compound & space group & case & method & result \\
\hline
(001)-oriented rock-salt indium(III) nitride surface & No. 225 & 18.6 Å thick film & PBEsol & average nearest-neighbor distance ⟨dNN⟩ 2.315 Å; z_max − z_min of the slab's atomic positions 16.25 Å; minimum nearest-neighbour distance 2.301 Å \\
(110)-oriented Ti2HfN3 surface & No. 139 & 6.5 Å thick film & PBE & average nearest-neighbor distance ⟨dNN⟩ 2.082 Å; z_max − z_min of the slab's atomic positions 4.580 Å; minimum nearest-neighbour distance 1.996 Å \\
Co & Fm-3m & (001) surface, 8.7 Å film & PBEsol & average nearest-neighbor distance ⟨dNN⟩ 2.415 Å; z_max − z_min of the slab's atomic positions 6.830 Å; minimum nearest-neighbour distance 2.406 Å \\
NbSe2 & P63/mmc & sheet, 1 layer & PBE+D3(BJ) & average nearest-neighbor distance ⟨dNN⟩ 2.599 Å; z_max − z_min of the atomic positions 3.369 Å; a 3.428 Å \\
orthorhombic PtSi & Pnma & (001) surface, 11.8 Å film & PBEsol & average nearest-neighbor distance ⟨dNN⟩ 2.404 Å; z_max − z_min of the slab's atomic positions 10.82 Å; minimum nearest-neighbour distance 2.367 Å \\
CoFe & Imma & (001) surface, 7.9 Å film & PBEsol & average nearest-neighbor distance ⟨dNN⟩ 2.388 Å; z_max − z_min of the slab's atomic positions 6.045 Å; minimum nearest-neighbour distance 2.348 Å \\
(001)-oriented m-zirconium dioxide surface & - & 5.2 Å thick film & r2SCAN & average nearest-neighbor distance ⟨dNN⟩ 1.991 Å; z_max − z_min of the slab's atomic positions 4.482 Å; minimum nearest-neighbour distance 1.977 Å \\
Sn2ZrHfS8 & No. 6 & sheet, 1-layer & PBE+D3(BJ) & average nearest-neighbor distance ⟨dNN⟩ 2.539 Å; z_max − z_min of the atomic positions 3.156 Å; a 3.645 Å; cell length b 12.70 Å \\
(001)-oriented CuBe3 surface & No. 12 & 12.8 Å thick film & LDA & average nearest-neighbor distance ⟨dNN⟩ 2.169 Å; z_max − z_min of the slab's atomic positions 11.71 Å; minimum nearest-neighbour distance 2.106 Å \\
(100)-oriented NiLaSi surface & No. 109 & 6.3 Å thick film & PBE & average nearest-neighbor distance ⟨dNN⟩ 2.538 Å; z_max − z_min of the slab's atomic positions 4.465 Å; minimum nearest-neighbour distance 2.286 Å \\
ordered WS0.5Se1.5 & No. 10 & sheet, 1-layer & PBE+D3(BJ) & average nearest-neighbor distance ⟨dNN⟩ 2.473 Å; z_max − z_min of the atomic positions 3.422 Å; a 3.251 Å; cell length b 5.627 Å \\
(100)-oriented Y4SeSTe4 surface & No. 44 & 8.9 Å thick film & LDA & average nearest-neighbor distance ⟨dNN⟩ 2.792 Å; z_max − z_min of the slab's atomic positions 7.375 Å; minimum nearest-neighbour distance 2.452 Å \\